Simulation summary

- Sr<sub>3</sub>La<sub>2</sub>Sb<sub>3</sub> (space group P6<sub>3</sub>/mcm): GGA-PBE magnetization M 0.0 Bohr magnetons per atom
- Ba<sub>4</sub>Mn<sub>2</sub>Nb<sub>2</sub>O<sub>11</sub> (space group I4/mmm): GGA-PBEsol magnetization M 0.0 Bohr magnetons per atom